formula & space group & case & method & result \\
\hline
Sc$_2$Ti$_2$WIn & P4/mmm, No. 123 & - & PBEsol & density 7.05 g/cm³; energy above competing phases 98 meV/atom; states at Fermi level 1.13 per eV per atom \\
Cs$_2$W$_6$Br$_3$Cl$_{11}$ & P31c, No. 159 & - & r2SCAN & formation energy -1.13 eV per atom \\
LaRu$_2$RhB$_2$ & Cmmm, No. 65 & gap: HSE06 & r²SCAN, with independent particles & thickness for an optical density of 3 at 193 nm 52 nm; film's refractive index n at 193 nm 1.96; film's extinction coefficient k at 193 nm 2.02 \\
Ba3NbO6 & P1 & - & r2SCAN & formation energy -2.86 eV per atom \\